Calculations on SrPdAgAs<sub>2</sub>(100) surface (P4/nmm, #129) (4.4 Å thick) with hybrid DFT (HSE06) yield a density of states within about 0.2 eV of the Fermi energy of 0.318 states/eV per atom.

With hybrid DFT (HSE06), we obtain for TiPd2 (I4/mmm) a density of states within about 0.2 eV of the Fermi energy of 0.478 states/eV per atom and an avg. Fermi velocity v<sub>F</sub> of 4.101 10⁵ m/s.

With optB86b-vdW, we obtain for the (001) surface of HfRhAs (Pnma) (11.3 Å film) a density of states within about 0.2 eV of the Fermi energy of 0.395 states/eV per atom.

With DFT (PBEsol), we obtain for HgCd<sub>2</sub>(001) surface (I4/mmm, #139) (4.3 Å thick) a density of states within about 0.2 eV of the Fermi energy of 0.510 states/eV per atom.

Calculations on the (100) surface of Sr2CuFeO3S (P4/nmm) (5.8 Å film) with DFT (PBEsol) yield a density of states within about 0.2 eV of the Fermi energy of 0.302 states/eV per atom, a spin polarization near the Fermi level of -15.87 % and a maximum spin magnetic moment on a single atom of 3.413 μ_B.

Calculations on BaCu2Si (P63/mmc) with DFT (PBEsol) yield a density of states within about 0.2 eV of the Fermi energy of 0.394 states/eV per atom.

Calculations on Nb<sub>4</sub>N<sub>5</sub> (I4/m, #87) with WC yield a density of states within about 0.2 eV of the Fermi energy of 0.217 states/eV per atom.

With DFT-LDA, we obtain for MgRhZn(001) surface (I4/mmm, #139) (13.6 Å thick) (remark: doubtful) a density of states within about 0.2 eV of the Fermi energy of 0.464 states/eV per atom.

Calculations on Co<sub>3</sub>Cu(11-20) surface (R-3m, #166) (6.1 Å thick) with AM05 yield a density of states within about 0.2 eV of the Fermi energy of 1.107 states/eV per atom, a spin polarization near the Fermi level of -69.56 % and a maximum spin magnetic moment on a single atom of 1.875 μ_B.

Calculations on the (100) surface of TiNbSi4 (C2/m) (6.8 Å film) with DFT (PBEsol) yield a density of states within about 0.2 eV of the Fermi energy of 0.544 states/eV per atom.

Calculations on Ag<sub>3</sub>Cu<sub>2</sub>(110) surface (P4mm, #99) (6.1 Å thick) with DFT (r2SCAN) (remark: doubtful) yield a density of states within about 0.2 eV of the Fermi energy of 0.244 states/eV per atom.

With DFT (PBEsol), we obtain for BaAg<sub>2</sub>GaSn(100) surface (P4/nmm, #129) (7.1 Å thick) (remark: doubtful) a density of states within about 0.2 eV of the Fermi energy of 0.485 states/eV per atom.

With WC, we obtain for Sc<sub>4</sub>Rh<sub>2</sub>CuZn(10-10) surface (R-3m, #166) (5.3 Å thick) a density of states within about 0.2 eV of the Fermi energy of 0.889 states/eV per atom.

With r2SCAN+SOC, we obtain for TiRh<sub>2</sub>(001) surface (Pnma, #62) (15.6 Å thick) a density of states within about 0.2 eV of the Fermi energy of 0.637 states/eV per atom.

Calculations on AgNiS<sub>2</sub>(11-20) surface (P6<sub>3</sub>/mmc, #194) (5.0 Å thick) with DFT (r2SCAN) yield a density of states within about 0.2 eV of the Fermi energy of 0.428 states/eV per atom.

With r2SCAN+SOC, we obtain for the (101) surface of WMo4Si3 (I4/mcm) (8.7 Å film) a density of states within about 0.2 eV of the Fermi energy of 0.751 states/eV per atom.